Calculated properties

We ran r2SCAN on InGa₅Bi₆ (#156) (same cell size and shape as InGa₅Sb₆) and found that its average nearest-neighbor distance ⟨dNN⟩ is 2.671 angstrom and its ⟨d⟩ from the Bi site to its 4 NNs is 2.688 angstrom.